- orthorhombic Ti2NbVO8 (space group Pmmm), under biaxial strain of -1.5% in the (001) plane, other dimensions fixed: DFT-PBE net spin moment 0.14 Bohr magnetons per atom
- orthorhombic FePtPdNi (space group Pmmm), [001] axis strained uniaxially by +2%: optB86b-vdW net spin moment 1.16 Bohr magnetons per atom